near-interface hydrogen interstitial in SiO2/Si(001) model 2, host a-SiO2, depth from interface 1: 5.3 Å, bonded neighbors: 1 O at q = +1, 1 Si at q = -1
functional: DFT-HSE06
remark: one site in one model; shallow levels aren't counted; its depth differs with its charge
stable charge with the Fermi level at the VBM of Si: 1 e
stable charge with the Fermi level at the CBM of Si: -1 e

silicon dangling bond with one oxygen and two silicon neighbors close to the interface of a HfO2/SiO2 bilayer on Si(001) (model 2), depth 0.6 Å in the Si, upper (001) face against SiO2, interface 1
functional: HISS
remark: one site in one model; shallow levels aren't counted
stable charge with the Fermi level at the VBM of Si: 1 e
stable charge with the Fermi level at the CBM of Si: 0.00 e

an N vacancy near the interface of Si3N4 on Si(111), 2.9 Å into the amorphous Si3N4 from interface 2, at a site bonded to 3 Si
functional: HISS
remark: one site in one model; shallow levels aren't counted; includes a wider rearrangement of the stack
stable charge with the Fermi level at the VBM of Si: 1 e
stable charge with the Fermi level at the CBM of Si: -1 e

H interstitial close to the Si(001)/Si4O5N2 interface, 0.5 Å on the Si side of interface 2, coordinated by 1 N at charge +1 and by 1 Si at charge -1
functional: DFT-HSE06
remark: one site in one model; shallow levels aren't counted; its depth differs with its charge
stable charge with the Fermi level at the VBM of Si: 1 e
stable charge with the Fermi level at the CBM of Si: -1 e